DFT results

compound & system & theory & remark & isotropic ¹⁷⁷Hf hyperfine coupling a [MHz] & axial ¹⁷⁷Hf hyperfine coupling b (A∥ = a + 2b) [MHz] \\
\hline
baddeleyite-type HfO$_2$ & Ca–Sn defect pair (Ca$_\text{Hf}$–Sn$_\text{Hf}$), charge -1, spin 1/2, about C1 symmetry, nucleus: Hf with 7 O at 2.04 to 2.21 Å, 3.14 Å from the atom with the most spin & DD-PBE0 on HSE06 geometries & this charge is never the stable one; the isotropic part lacks core polarization & -8.56 & -0.42 \\